Within ωB97M-V/SMD//B3LYP-D4, the aqueous cleavage of the Ge-O bond of GeF3-OGe(OH)3 (a cluster model of GeO2) by H3PO4 (3 further explicit waters, etchant at 1 mol/L, associative path) (remark: this method missed its lab check; the change with temperature is unreliable) is found to have a Gibbs energy barrier at 80 °C (largest rise from the reactants or any minimum reached first) of 49.2 kJ/mol, a log10 of the Eyring rate per bond in s⁻¹ (80 °C, 1 mol/L of etchant) of 5.6, a Gibbs energy barrier at 160 °C (largest rise from the reactants or any minimum reached first) of 50.2 kJ/mol and a log10 of the Eyring rate per bond in s⁻¹ (160 °C, 1 mol/L of etchant) of 6.9. Within ωB97M-V/SMD//B3LYP-D4, the aqueous cleavage of the Zn-O bond of Zn(OH)(H2O)2-OZn(OH)(H2O)2 (a cluster model of an oxide of In, Ga, Zn or Sn, such as IGZO or ITO) by two HF (with 3 extra waters treated explicitly, 1 mol L⁻¹ preassembled etchant, metal first coordinates the incoming group) (remark: this method missed its lab check; the change with temperature is unreliable; the metal has fewer neighbors than in many solids, so may react far more easily than its film; the metal may hold too few waters; ωB97M-V's barriers on metals are below measured ones; forms with a further bridge, which can be much lower, were left out) is found to have a Gibbs energy barrier at 80 °C (largest rise from the reactants or any minimum reached first, even off the path) of 34.1 kJ/mol and a log10 of the Eyring rate per bond in s⁻¹ (80 °C, 1 mol/L of preassociated etchant) of 7.8. Within ωB97M-V/SMD//B3LYP-D4, the aqueous cleavage of the Si-N bond of Si(NHSiH3)2F-NHSiH3 (a cluster model of silicon nitride) by H2O2 (keeping its O-O bond) (3 further explicit waters, etchant at 1 mol/L, associative path) (remark: this method missed its lab check; the change with temperature is unreliable; ωB97M-V's Si-N barriers are far below those from measured etch rates) is found to have a Gibbs energy barrier at 80 °C (largest rise from the reactants or any minimum reached first) of 83.4 kJ/mol and a log10 of the Eyring rate per bond in s⁻¹ (80 °C, 1 mol/L of etchant) of 0.5. Within ωB97M-V/SMD//B3LYP-D4, neutral aqueous hydrolysis of Al(OH)2(H2O)–OAl(OH)2(H2O) (a cluster mimicking Al2O3) at the Al–O bond (neat H₂O, hydrolytic route, 3 added explicit H₂O) (remark: this method missed its lab check; the change with temperature is unreliable; the metal has fewer neighbors than in many solids, so may react far more easily than its film; the metal may hold too few waters; ωB97M-V's barriers on metals are below measured ones; forms with a further bridge, which can be much lower, were left out) is found to have a Gibbs energy barrier at 80 °C (largest rise from the reactants or any minimum reached first) of 36.9 kJ/mol, a log10 of the Eyring rate per bond in s⁻¹ (80 °C, in pure water) of 7.4, a Gibbs energy barrier at 160 °C (largest rise from the reactants or any minimum reached first) of 51.1 kJ/mol and a log10 of the Eyring rate per bond in s⁻¹ (160 °C, in pure water) of 6.8. Within ωB97M-V/SMD//B3LYP-D4, the aqueous cleavage of the Ge-O bond of Ge(OH)3-OSiH3 (a cluster model of SiGe's oxide) by H2PO4⁻ (3 further explicit waters, etchant at 1 mol/L, associative path) (remark: this method missed its lab check; the change with temperature is unreliable) is found to have a Gibbs energy barrier at 80 °C (largest rise from the reactants or any minimum reached first) of 41.9 kJ/mol, a log10 of the Eyring rate per bond in s⁻¹ (80 °C, 1 mol/L of etchant) of 6.7, a Gibbs energy barrier at 160 °C (largest rise from the reactants or any minimum reached first) of 58.6 kJ/mol and a log10 of the Eyring rate per bond in s⁻¹ (160 °C, 1 mol/L of etchant) of 5.9. Si–Si bond scission by HF2⁻ in water for the silicon model cluster Si(OH)F2–SiH3 (3 additional explicit water molecules, 1 M etchant, associative mechanism) was studied in ωB97M-V/SMD//B3LYP-D4 (remark: this method missed its lab check; the change with temperature is unreliable), where its Gibbs energy barrier at 80 °C (largest rise from the reactants or any minimum reached first) equals 62.6 kJ/mol and its log10 of the Eyring rate per bond in s⁻¹ (80 °C, 1 mol/L of etchant) equals 3.6. Within ωB97M-V/SMD//B3LYP-D4, NH3-assisted hydrolysis of the Si–O bond in the SiO2 cluster model Si(OH)2F-OSiH3 in aqueous solution (3 additional explicit water molecules, 1 M etchant, associative mechanism) (remark: this method missed its lab check; the change with temperature is unreliable) is found to have a Gibbs energy barrier at 80 °C (largest rise from the reactants or any minimum reached first) of 57.0 kJ/mol and a log10 of the Eyring rate per bond in s⁻¹ (80 °C, 1 mol/L of etchant) of 4.4. Within ωB97M-V/SMD//B3LYP-D4, the aqueous cleavage of the Ga-O bond of Ga(OH)2(H2O)-OZn(OH)(H2O)2 (a cluster model of an oxide of In, Ga, Zn or Sn, such as IGZO or ITO) by HF with H3O⁺ (with 3 extra waters treated explicitly, 1 mol L⁻¹ preassembled etchant, metal first coordinates the incoming group) (remark: this method missed its lab check; the change with temperature is unreliable; the metal has fewer neighbors than in many solids, so may react far more easily than its film; the metal may hold too few waters; ωB97M-V's barriers on metals are below measured ones; forms with a further bridge, which can be much lower, were left out) is found to have a Gibbs energy barrier at 80 °C (largest rise from the reactants or any minimum reached first) of 70.1 kJ/mol and a log10 of the Eyring rate per bond in s⁻¹ (80 °C, 1 mol/L of preassociated etchant) of 2.5.